HSE06 gives Rh6CuNiAl4 in I4/mmm (-2.25% biaxial strain in the (100) plane) a theoretical E_gap of 0.00 eV.
r2SCAN predicts that TaCuGa2 in P4/mmm has a formation enthalpy of -0.20 eV/atom.
HSE06 predicts that Cr1 Ta2 V2 W1 in P4mm has a theoretical E_gap of 0.00 eV.
PBEsol gives Al1 Nb1 V1 in Imma an electronic density of states near the Fermi level (within about 0.2 eV) of 0.932 states/eV per atom, an isotropic shear modulus μ (Hill approximation) of 78.69 GPa, an E_Hill of 204.5 GPa, a direction-averaged Drude plasma frequency of 3.942 eV, a (ρλ)_avg over directions of 10.33 10⁻¹⁶ Ω m² and a Poisson's ratio νH in the Hill approximation of 0.299.